YCoAl2 (space group Cmcm), (001) surface, 7.0 Å film
functional: WC
remark: doubtful: it includes the strain energy of another functional's geometry
surface energy per unit area: 1.79 J/m^2

hexagonal PtAu15 (space group P-6m2, no. 187), neutral gold monovacancy (site 5 of 5), calculated in a cell of 32 atoms
functional: r²SCAN
mean outward relaxation of the nearest neighbours around the defect: -0.042 angstrom
maximum host-atom displacement Δr_max: 0.183 angstrom

monoclinic Sn4PtS5Se5 (space group Cm, no. 8), 2D slab, 1-layer slab
functional: optPBE-vdW
remark: doubtful
ionization potential: 6.13 eV

tetragonal CeRu2P2 (space group I4/mmm, no. 139), (100) slab, film thickness 6.0 Å
functional: r2SCAN+SOC
remark: doubtful: the cell's symmetry or starting geometry may have kept it from a lower structure
density of electronic states g(E) within roughly 0.2 eV on either side of the Fermi level: 1.438 states/eV per atom

Au5In (space group P4/mmm), Ni substituting for Au (next to 9 Au and 1 In), 1 in 20
functional: PET-OMat-S (machine-learned potential)
substitution energy E_sub: 0.50 eV

monoclinic Co2Pt2NiRh2 (space group Pm, no. 6)
functional: SevenNet-l3i5 (machine-learned potential)
volume: 13.4 Å³ per atom

orthorhombic Mg4La2NiAu (space group Amm2, no. 38), (110) slab, film thickness 9.7 Å
functional: MS1
density of electronic states g(E) within roughly 0.2 eV on either side of the Fermi level: 0.724 states/eV per atom

Rh2InP (space group Pmmn), neutral Rh vacancy, 32-atom cell
functional: HSE
density of electronic states g(E) within roughly 0.4 eV on either side of the Fermi level: 0.275 states/eV per atom

rhombohedral ordered Sn0.4Ge0.6Se0.2Te0.8 (space group R3m, no. 160), (11-20) slab, film thickness 8.5 Å
functional: r²SCAN
surface energy per unit area: 0.24 J/m^2

monoclinic ScIn2AlO6 (space group C2/m, no. 12), nitrogen atom occupying an oxygen lattice site (3-fold site), 1 of 24 replaced
functional: HSE
unit-cell edge length a: 9.303 angstrom
b-axis length: 5.460 angstrom
unit-cell parameter c: 5.167 angstrom
average of the 3 shortest interatomic distances from the doping site: 2.126 angstrom
atomic volume change ΔΩ/Ω0: 0.749 %

trigonal MgHf2Ni4Al (space group P-3m1, no. 164), (10-10) slab, film thickness 10.7 Å
functional: N12
vacuum work function: 3.57 eV

trigonal HfNb2C3 (space group P-3m1, no. 164), (10-10) slab, film thickness 5.5 Å
functional: HSE
vacuum work function: 4.32 eV

tetragonal CeRh2Ge2 (space group I4/mmm, no. 139), (100) slab, film thickness 6.2 Å
functional: HISS
remark: doubtful
vacuum work function: 3.96 eV

tetragonal Sr2MnO3F (space group P4/nmm, no. 129), (100) slab, film thickness 9.5 Å
functional: HSE
remark: not the ground state; doubtful
E_vac − E_CBM: 2.50 eV

Ca2AuGa (space group Fm-3m), (110) surface, 7.6 Å film
functional: HSE
computed energy band gap: 0.00 eV

CaLa2Te3 (space group P-3m1)
functional: r²SCAN
density of electronic states g(E) within roughly 0.2 eV on either side of the Fermi level: 0.453 states/eV per atom